- AlCaGa3N6Th(100) [#1]: PBEsol (remark: may be polar) surface formation energy 1.52 J/m²
- Cs3H5Mn [#140]: HSE06 theoretical E_g 3.43 eV
- MgMoO6Pb2 [#62]: r2SCAN+U volume per atom 13.1 Å³/atom
- Al3BC [#194]: r2SCAN high-frequency dielectric constant ε_∞ (r2SCAN) 10.74